DFT results

r2SCAN run on triclinic Y₂₃AgAl₈O₄₈ (#1), gap: HSE06, wavelength: 589, thickness: 500 finished: calculated EP at the smallest direct gap = 0.03 eV